At the HSE06@PBE level, an ultrathin sheet of monoclinic HfZrS4 (space group C2/m) (2 layers) shows a valence band maximum below the vacuum level of 6.94 eV.
According to PBE, the (100) surface of Cu3In2AlO6 (space group C2/m) (14.3 Å film) has a valence band maximum below the vacuum level of 5.66 eV.
According to SCAN, the α-magnesium bismuthide (11-20) surface (space group P-3m1) (9.4 Å film) has a valence band maximum below the vacuum level of 4.26 eV.
According to PBE, the monoclinic AuTeI (001) surface (space group P21/c) (7.1 Å film) has a valence band maximum below the vacuum level of 5.68 eV.
According to PBEsol, the (001) surface plane of karrooite (magnesium dititanate) (10.0 Å film) has a valence band maximum below the vacuum level of 6.13 eV.
According to HSE06@PBE, the monoclinic BiSbSe3 (010) surface (space group Cc) (7.5 Å film) has a valence band maximum below the vacuum level of 5.57 eV.
According to PBEsol, a (100)-cut slab of Ga5As2Sb3 (about 8 Å thick ({110} on the underlying cubic axes)) has a valence band maximum below the vacuum level of 4.69 eV.
According to vdW-DF-cx, the (001) surface plane of monoclinic ZrTiO4 (zirconium titanate) (space group P21) (10.1 Å film) has a valence band maximum below the vacuum level of 4.21 eV.